the reaction CH2CH* → C2H2* + H* on Ru(0001)
functional: rev-vdW-DF2
C-H distance in the transition state (breaking bond): 1.55 Å
magnitude of the transition state's imaginary frequency (rigid slab): 802 cm-1
net Bader charge on the adsorbate in the transition state: -0.50 e
zero-point correction to the forward barrier: -0.10 eV